Calculated properties

* Mg2Zn3SeS4 (I-4m2): r2SCAN meta-GGA ρ 3.51 g cm⁻³, decomposition energy (negative if stable) 41 meV per atom, cohesive energy (E$_{coh}$) 3.41 eV/atom
* AlTl$_3$F$_6$ (Fm$\bar{3}$m, No. 225): r2SCAN meta-GGA ρ 7.21 g cm⁻³, decomposition energy (negative if stable) 24 meV per atom, cohesive energy (E$_{coh}$) 4.22 eV/atom
* NaSbF$_6$ (Fm$\bar{3}$m, No. 225): r2SCAN meta-GGA ρ 2.99 g cm⁻³, decomposition energy (negative if stable) 7 meV per atom, cohesive energy (E$_{coh}$) 3.84 eV/atom
* α-TiNBr (Pmmn): r²SCAN+D4 ρ 4.25 g cm⁻³, decomposition energy (negative if stable) -63 meV per atom
* ZnNaP (P4/nmm, No. 129): r2SCAN meta-GGA ρ 3.56 g cm⁻³, decomposition energy (negative if stable) 21 meV per atom, cohesive energy (E$_{coh}$) 2.51 eV/atom
* ZrBeB (P-6m2): r2SCAN meta-GGA ρ 5.23 g cm⁻³, decomposition energy (negative if stable) 19 meV per atom, cohesive energy (E$_{coh}$) 5.86 eV/atom, total DOS at the Fermi energy 0.35 per eV per atom